## Ag7 In6 (space group R-3m), (10-11) surface, thickness t = 14.4 Å
BEEF-vdW results
workfunction: 4.32 eV

## Br1 F3 K2 Pd1 (space group Amm2), (010) surface, thickness t = 14.8 Å
r2SCAN+D3(BJ) results
valence band maximum below the vacuum level: 4.90 eV

## Ag4 Sn1 (space group I4/m), (110) surface, thickness t = 4.6 Å
DFT-HSE06 results
remark: doubtful
near-Fermi-level density of states (DOS, window half-width ≈ 0.2 eV): 0.361 states/eV per atom

## F1 Mn1 Ra1 Sb1 (space group P4/nmm), (101) surface, thickness t = 8.2 Å
DFT-HSE06 results
remark: not the ground state
computed bandgap energy: 0.00 eV